First-principles data

Sc4CNSeS [P2/m] by PET-OMAD-S (machine-learned potential) -> energy of mixing from Sc4CNSe2 and Sc4CNS2 in the P2/m structure 9.691 meV/atom
Hf2S3Se [P21/m], sheet, 2 layers by DFT-LDA -> electron affinity 5.41 eV
GaOsNbMg [F4̄3m], Sc_Mg center, 1/8 substitution by MN15-L (remark: doubtful: the moment doesn't fit the electron count, so bands are partly filled on this k-mesh) -> calculated widest gap near the Fermi level 0.234 eV, calculated gap between filled and empty levels 0.000 eV
Al₃CoY₃Si₂ [P31m], neutral Co_Si center, relative to the pure elements, supercell of 27 atoms by r2SCAN meta-GGA -> formation energy 1.73 eV
BS₂ [P2₁/c], C_B center (site 2 of 2), 1/8 substitution by rVV10 -> net spin moment of the cell 1 μB, largest spin moment on one atom 0.221 μB
Al₃Au₂RhHf₃ (101̄0) [P6̄2m], 11.5 Å slab by r2SCAN meta-GGA -> mean distance to the nearest neighbour 2.591 Å, distance between the film's outermost nuclei 10.05 Å, shortest distance between two atoms 2.503 Å
Pd₆SrSb₄ [P6̄m2], neutral Pd_Sb center (9-fold site), 33-atom simulation cell by DFT-LDA -> density of states within about 0.4 eV of the Fermi level 0.551 states/eV per atom
GeC7 [Cm] by r2SCAN meta-GGA (remark: doubtful) -> mean electron effective mass 0.41 m_e
HfZrCN [P4mm], neutral C vacancy (next to 5 Hf and 1 Zr), 48-atom cell, from the pure elements by r2SCAN+SOC (remark: doubtful: it includes the strain energy of another functional's geometry) -> formation energy 2.10 eV
NiMn₂Cr (110) [Fm3̄m], 4.0 Å slab by PBEsol+DMFT -> largest lasting moment of a d shell in the paramagnet 3.524 μB, largest instantaneous moment of a d shell 3.698 μB
PbS₂, film with its surfaces parallel to the (010) planes, ~10 Å thick, outermost Pb replaced by Sn by N12-SX -> calculated band gap 1.14 eV
FeNi₃ (112̄0) [R3̄m], 4.9 Å slab by DFT (PBEsol) -> calculated band gap 0.00 eV
W₂TaTi (110) [F4̄3m], 9.0 Å slab by HSE12s+SOC (remark: doubtful: it includes the strain energy of another functional's geometry) -> surface energy 2.90 J/m2
ordered Ti₂Ru₃BiSb₀.₅As₀.₅ [Cm] by HSE06 hybrid DFT -> density 10.11 g/cm³, mean distance to the nearest neighbour 2.559 Å, lattice constant a 14.19 Å, lattice constant b 4.378 Å, lattice constant c 7.595 Å, β of the conventional cell 100.3 °
PtAu2 [I4/mmm], neutral Pt-on-Au antisite, 27-atom cell by HSE06 hybrid DFT -> density of states within about 0.4 eV of the Fermi level 0.327 states/eV per atom
Ga₄In₂PAs₅ [Cm], neutral V_As center (site 5 of 5), 36-atom simulation cell by r2SCAN meta-GGA (remark: doubtful) -> net spin moment of the cell 0.445 μB, largest spin moment on one atom 0.046 μB
InB2P2As [P3m1], (11-20) surface, 7.0 Å film by DFT (PBEsol) -> calculated smallest direct gap 0.646 eV
Sc₂SbTe (112̄0) [P6₃/mmc], 10.2 Å slab by DFT-LDA -> work function 4.12 eV
Mn₂CaNAs [Cmcm], neutral Caᵢ center, 30-atom simulation cell by DFT-LDA -> net spin moment of the cell 0.009 μB, largest spin moment on one atom 2.932 μB
VP₄ [C2/m] by DFT (PBEsol) -> volume 15.2 Å³/atom
Al₁₀CuCoW₄ [Pmmm] by HSE06 hybrid DFT -> density of states within about 0.4 eV of the Fermi level 0.115 states/eV per atom, spin polarisation near the Fermi level -18.54 %, largest spin moment on one atom 2.022 μB
Cs4RhO4 [I4/m], (100) surface, 4.3 Å film by r2SCAN meta-GGA (remark: not the ground state) -> largest spin moment on one atom 1.442 μB
CrTi₂Hf₂N₄ [Cm] by SevenNet-l3i5 (machine-learned potential) -> bulk modulus 198 GPa
Ag2CdGeSeTe3 [Ama2] by r2SCAN meta-GGA -> volume 30.8 Å³/atom